Formula  Space group  Case  Method  Remark  Result
β-Si₃N₄(0001) surface with 6.0 NH₂ and 6.0 NH groups per nm²  -  adsorbed product of the step N-BCl2* + NH3 → N-BCl(NH2)* + HCl (earlier: BCl3 binds at N-H and loses Cl as HCl), coverage 0.67 per nm²  r²SCAN on r²SCAN+rVV10 geometries  the product may have lower forms  ΔE_vac (adsorbate-covered minus adsorbate-free surface) 0.59 eV
gaseous NiOCl  -  name: chlorooxonickel  r²SCAN-D4//ωB97X-D3(BJ)  not checked against measurements; lacks the spin-orbit correction  ionization energy (adiabatic, cation rearranged) 11.24 eV
PRuTi  P-62m  r2SCAN structure  r²SCAN + Boltzmann transport with a constant mean free path  this method missed its lab check; so anisotropic that a polycrystal's value can lie far from the mean  Hall carrier density at 295 K from the absolute value of the average Hall coefficient 1.58 ×10²² cm⁻³; μ_Hall/ℓ (T = 295 K, MFP ℓ in nm) 2.67 cm²/(V s)
gas-phase dissociative electron attachment e⁻ + ZnEt(NHtBu) → ZnEt⁻ + NHtBu  -  -  ωB97M-V//ωB97X-D3(BJ)  not checked against measurements  thermochemical reaction threshold ΔE(0 K) 2.55 eV
H-transfer step from adsorbed CH₃C(C)CHC(CH₃)CH₂O to the Ru(10-11) surface, CH₃C(C)CHC(CH₃)CH₂O* → CH₃C(C)CHC(CH₃)CHO* + H*  -  -  rev-vdW-DF2  this method missed its lab check  energy barrier for the surface reaction from the adsorbed initial state 0.58 eV
the gas-phase oxidative addition RhCl(CO) + NH3 → RhH(NH2)Cl(CO)  -  -  r²SCAN-D4//ωB97X-D3(BJ)  the same calculation in ωB97M-V missed its lab check on activation energies  transition-state enthalpy relative to the separated reactants at 298 K for the triplet pathway 81.8 kJ mol⁻¹
H interstitial in amorphous In-Ga-Zn-O (In:Ga:Zn = 3:1:1)  -  168-atom sample no. 5, Fermi level at the conduction band minimum, against ½H2  DD-PBE0  a learned potential made the glass; the activation energy is too high, to judge by measurements; the highest saddle's energy is only estimated  E_f + Em (lowest formation energy, long-range migration barrier), q = +1 0.50 eV
the gas-phase dissociation CF2=CH → CF2C + H  -  parent molecule: 2,2-difluorovinyl radical  B2GP-PLYP-D3(BJ)//ωB97X-D3(BJ)  not checked against measurements  0 K bond dissociation energy 4.39 eV
atomic F adsorbed on α-cristobalite SiO2(101) with 4.9 Si-CH3 per nm²  -  coverage 0.61 per nm², reacted: on 1 Si, CH3 came loose from the slab, and in the surface 1 Si-C bond opened  RPBE-D3//r²SCAN+rVV10  not checked against measurements; other products may be lower  E_ads for reactive adsorption from the gas phase (negative if exothermic) -2.96 eV
a-In–Ga–Zn–O with cation ratio In:Ga:Zn = 4:2:3  -  In atom (bonded to 6 O at 2.08 to 2.37 Å), defect-free, quenched sample 3  LAK on r²SCAN geometries  such values missed their lab check, which had only other elements; a learned potential made the glass  indium-115 quadrupolar coupling C_Q -177 MHz
the transition state for diffusion of C into the Si-terminated C54-TiSi2(111) surface  -  axes a < b < c, 1.5 C atoms/nm², between its most stable site up to 2.15 Å deep and that 2.15 to 4.3 Å deep  rev-vdW-DF2  the clean surface is partly reconstructed  height of the carbon atom over the uppermost atoms of the pristine surface -2.54 Å; nearest-neighbor C–Si distance 1.82 Å; nearest-neighbor C–Ti distance 1.93 Å; partial charge on C from Bader analysis -1.69 e
diamond cubic Si  Fd-3m  Mg on Si's site, charge 0, spin 1, about C3v symmetry  hybrid DFT (HSE06)  such values missed their lab check; not corrected for spin contamination  spin-spin dipolar zero-field splitting parameter D 513 MHz; absolute value of the rhombic ZFS parameter E (spin-spin part) 0.00 MHz